cubic indium arsenide (space group F-43m, #216), Bi-for-As substitution (BiAs), charge-neutral | HSE06 hybrid DFT | d(Bi–In) for the 4 closest In atoms 2.81 angstrom | Bi–In stretching force constant for the 4 nearest In neighbors 5.8 eV/Å²